First-principles data

monoclinic ZrO2, ruthenium-for-zirconium substitution, μ_tot(q = 0) = 2 μB, μ_tot(q = -1) = 1 μB; DFT (r2SCAN) (remark: the host also self-traps holes; from an extrapolated curve; such barriers missed their lab check, and real ones can be far lower); ΔE_b for hole capture, q = -1 (classical, from potential energy curves along the configuration coordinate) 0.80 eV
diamond cubic Si (No. 227), vacancy–bismuth defect pair (Va(Si)–Bi(Si)), μ_tot(q = 0) = 1 μB, μ_tot(q = -1) = 2 μB; HISS (remark: the spin is unsure; may be a broken-symmetry spin state; such barriers missed their lab check, and real ones can be far lower); classical electron-capture energy barrier from the crossing of the configuration-coordinate curves, initial charge 0 0.17 eV; Marcus barrier height for electron trapping at the defect with charge 0 0.08 eV; hole capture barrier from Marcus theory (initial charge state -1) 1.75 eV
monoclinic HfO2, manganese-for-hafnium substitution, μ_tot(q = +2) = 5 μB, μ_tot(q = +1) = 4 μB; DD-r2SCAN (remark: the spin is unsure; the host also self-traps holes; from an extrapolated curve; such barriers missed their lab check, and real ones can be far lower); ΔE_b for hole capture, q = +1 (classical, from potential energy curves along the configuration coordinate) 0.03 eV; hole capture barrier from Marcus theory (initial charge state +1) 0.03 eV
beta-Si3N4, interstitial iridium, μ_tot(q = 0) = 1 μB, μ_tot(q = -1) = 0 μB; HISS (remark: the carrier changes its orbital on the way; such barriers missed their lab check, and real ones can be far lower); classical electron-capture energy barrier from the crossing of the configuration-coordinate curves, initial charge 0 0.47 eV; Marcus barrier height for electron trapping at the defect with charge 0 0.15 eV; hole capture barrier from Marcus theory (initial charge state -1) 1.11 eV
wurtzite GaN (P63mc), As on Ga's site, net spin 0 μB at charge +2 and 1 μB at charge +1; DFT (r2SCAN) (remark: one charge is never the lowest (negative U); from an extrapolated curve; such barriers missed their lab check, and real ones can be far lower); classical electron-capture energy barrier from the crossing of the configuration-coordinate curves, initial charge +2 0.20 eV; Marcus barrier height for electron trapping at the defect with charge +2 0.22 eV; hole capture barrier from Marcus theory (initial charge state +1) 0.34 eV
alpha-quartz SiO2 (P3221), As on O's site, net spin 0 μB at charge +1 and 1 μB at charge 0; DFT (r2SCAN) (remark: the spin is unsure; a lower state was found; such barriers missed their lab check, and real ones can be far lower); ΔE_b for hole capture, q = 0 (classical, from potential energy curves along the configuration coordinate) 0.22 eV; hole capture barrier from Marcus theory (initial charge state 0) 0.11 eV
ZB GaAs, vacant gallium site, μ_tot(q = 0) = 3 μB, μ_tot(q = -1) = 2 μB; DD-r2SCAN (remark: the spin is unsure; the carrier changes its orbital on the way; from an extrapolated curve; such barriers missed their lab check, and real ones can be far lower); classical electron-capture energy barrier from the crossing of the configuration-coordinate curves, initial charge 0 0.55 eV; ΔE_b for hole capture, q = -1 (classical, from potential energy curves along the configuration coordinate) 0.01 eV
ZnGaInO4 (No. 10), silver-for-gallium substitution, ordered-cation model, N↑ − N↓ equivalent to 1 μB at q = +1 and 0 μB at q = 0; hybrid DFT (HSE06) (remark: such barriers missed their lab check, and real ones can be far lower); ΔE_b for hole capture, q = 0 (classical, from potential energy curves along the configuration coordinate) 0.08 eV
cubic BAs, vacant boron site, μ_tot(q = -2) = 1 μB, μ_tot(q = -3) = 0 μB; DFT (r2SCAN) (remark: such barriers missed their lab check, and real ones can be far lower); classical electron-capture energy barrier from the crossing of the configuration-coordinate curves, initial charge -2 0.00 eV; Marcus barrier height for electron trapping at the defect with charge -2 0.00 eV
α-Al2O3 (No. 167), interstitial carbon, total spin moment of 0 μB in the +4 charge state and 1 μB in the +3 charge state, with a metastable structure in the +3 charge state; DD-r2SCAN (remark: the same atoms are lower as another defect; an unsure charge correction; from an extrapolated curve; such barriers missed their lab check, and real ones can be far lower); classical electron-capture energy barrier from the crossing of the configuration-coordinate curves, initial charge +4 0.18 eV; Marcus barrier height for electron trapping at the defect with charge +4 0.14 eV
wurtzite AlN (P63mc), interstitial H, net spin 1 μB at charge 0 and 0 μB at charge -1; hybrid DFT (HSE06) (remark: one charge is never the lowest (negative U); such barriers missed their lab check, and real ones can be far lower); classical electron-capture energy barrier from the crossing of the configuration-coordinate curves, initial charge 0 0.57 eV; Marcus barrier height for electron trapping at the defect with charge 0 0.69 eV; ΔE_b for hole capture, q = -1 (classical, from potential energy curves along the configuration coordinate) 0.49 eV; hole capture barrier from Marcus theory (initial charge state -1) 0.22 eV
beta-Ga2O3 (No. 12), hydrogen–vacancy defect pair (H(i)–Va(O)), O site with 3 Ga ligands, mean bond length 1.91 Å, net spin moment 0 μB when the charge is +3 and 1 μB when it is +2, metastable geometry at charge +3; hybrid DFT (HSE06) (remark: it has rearranged away from the named sites; one charge is never the lowest (negative U); the pair isn't bound at some charges; one vibration describes it poorly; from an extrapolated curve; such barriers missed their lab check, and real ones can be far lower); classical electron-capture energy barrier from the crossing of the configuration-coordinate curves, initial charge +3 0.00 eV; Marcus barrier height for electron trapping at the defect with charge +3 0.00 eV
4H-SiC, vacancy–fluorine defect pair (Va(Si)–F(C)), at the h site of Si and the k site of C, spin moment 1 μB in charge state +2 and 2 μB in charge state +1; DFT (r2SCAN) (remark: may be a broken-symmetry spin state; such barriers missed their lab check, and real ones can be far lower); ΔE_b for hole capture, q = +1 (classical, from potential energy curves along the configuration coordinate) 0.01 eV; hole capture barrier from Marcus theory (initial charge state +1) 0.01 eV
zinc-blende SiGe (F-43m), B on Ge's site next to a vacancy of Si, an ordered alloy, net spin 2 μB at charge -1 and 1 μB at charge -2; HISS (remark: the spin is unsure; the pair isn't bound at some charges; from an extrapolated curve; such barriers missed their lab check, and real ones can be far lower); classical electron-capture energy barrier from the crossing of the configuration-coordinate curves, initial charge -1 0.00 eV